Calculated properties

Task: estimate the HSE06 on r2SCAN+rVV10 geometries result for single-layer CuInP₂Se₆ with the CuInP₂S₆ structure (strain: +2% biaxial, structure: nonpolar, lattice: as in the polar phase) (remark: not checked against measurements).
Answer: energy difference ΔE vs. the polar structure 161.61 meV per 10-atom cell